Simulation summary

According to r2SCAN+rVV10, a shorted capacitor of tetragonal (P42/nmc) Hf0.5Zr0.5O2 (100) between Ni(001) electrodes (8 cation planes thick, ordered alloy, clamped to the polar phase's lattice, pseudocubic indices, fourfold axis in the plane along the polar phase's long axis, fcc Ni strained to fit the film, abrupt single-domain model) (remark: not checked against measurements) has a min. principal electrode strain for lattice matching to the film (tensile > 0) of -3.2 % and a higher principal epitaxial strain of the electrode on the film (tensile positive) of 0.8 %.

At the r2SCAN+rVV10 level, the short-circuited Au/PbZr0.5Ti0.5O3/Au heterostructure (tetragonal P4mm film, all layers (001)-oriented) (16 cation planes thick, ending in (Zr,Ti)O2 below and PbO above, ordered alloy, fcc Au strained to fit the film, abrupt single-domain model) (remark: not checked against measurements) shows a min. principal electrode strain for lattice matching to the film (tensile > 0) of -3.0 % and a higher principal epitaxial strain of the electrode on the film (tensile positive) of -3.0 %.